hexagonal NP<sub>2</sub>W<sub>3</sub> (P-62c) / SevenNet-l3i5 (machine-learned potential) (remark: doubtful: the cell and its end members may not have kept one structure) / energy of mixing from WN and WP in the P-6m2 structure: 163.2 meV/atom